Computed values

Crystal & Space group & Functional & Magnetic moment [Bohr magnetons per atom] \\
\hline
ScTiRhPd & F$\bar{4}$3m & DFT (PBEsol) & 0.0 \\